Computed values

According to HSE06, a (210) slab of In$_{3}$GaSb$_{4}$ in P$\bar{4}$3m (terminated by Sb over InGa, from the bulk band edges) has an IP of 4.7 eV.